DFT results

We ran r2SCAN meta-GGA on MoCr₄Al intermetallic (F-43m) (uniaxially strained by +1.5% along [110]) and found that its density is 7.191 g/cm³, its mean distance to the nearest neighbour is 2.504 Å, its shortest distance from Al to its first shell of neighbours is 2.772 Å, its longest distance from Al to its first shell of neighbours is 2.934 Å and its mean transverse strain is -0.443 %.